Simulation summary

Task: estimate the PBE+D3(BJ) result for trigonal Sb2PI in P3m1 (at 1.5 GPa).
Answer: mean density of states in a window of roughly ±0.4 eV centred on EF 0.416 states/eV per atom

Task: estimate the PBE result for trigonal B3NAs2 in P3m1 (on the lattice of B3NP2).
Answer: mean density of states in a window of roughly ±0.4 eV centred on EF 0.050 states/eV per atom